DFT results

At the rev-vdW-DF2 level, a bilayer of GaSe-type GaInS2 (S-Ga-In-S from the bottom) on GaSe in AbbA AccA stacking (sites labeled bottom to top, uppercase for anions and lowercase for cations, strained to the same lattice parameter) (remark: not checked against measurements; sensitive to the choice of valence shells) shows a total energy relative to AbbA BaaB stacking of 67.80 meV per unit cell and a d_int (distance between the layers' facing atomic planes) of 3.800 Å.
At the r²SCAN+rVV10 level, a bilayer of GaSe-type Ga2SSe (S-Ga-Ga-Se from the bottom) on GaSe with its upper layer shifted 7/12 of the cell's long diagonal from AbbA AccA stacking (sites lettered from the bottom, anions in capitals, strained to a common lattice, AbbA BaaB is at 1/3) (remark: not checked against measurements) shows a total energy relative to AbbA BaaB stacking of 9.39 meV per unit cell, a d_int (distance between the layers' facing atomic planes) of 3.292 Å and an electrostatic potential offset between vacuum plateaus (top minus bottom) of 213.5 mV.
According to r²SCAN+rVV10, a bilayer of GaSe-type Ga2SSe (Se-Ga-Ga-S from the bottom) on GaS in AbbA CbbC stacking (sites labeled bottom to top, uppercase for anions and lowercase for cations, strained to the same lattice parameter) (remark: not checked against measurements) has a total energy relative to AbbA BaaB stacking of 3.96 meV per unit cell, a d_int (distance between the layers' facing atomic planes) of 3.271 Å, an electrostatic potential offset between vacuum plateaus (top minus bottom) of -209.3 mV, a rigid-layer shear mode frequency of 14.1 cm^-1, a wavenumber of the rigid-layer breathing mode of 26.9 cm^-1 and a net number of electrons transferred per unit area from the lower layer to the upper layer of -0.28 ×10¹² cm⁻².
According to optB86b-vdW, a bilayer of GaSe-type In2SSe (Se-In-In-S from the bottom) on GaSe-type In2SSe (S-In-In-Se from the bottom) midway between AbbA BaaB and AbbA CbbC stacking (sites lettered from the bottom, anions in capitals) (remark: not checked against measurements; sensitive to the choice of valence shells) has a total energy relative to AbbA BaaB stacking of 15.83 meV per unit cell and a d_int (distance between the layers' facing atomic planes) of 3.174 Å.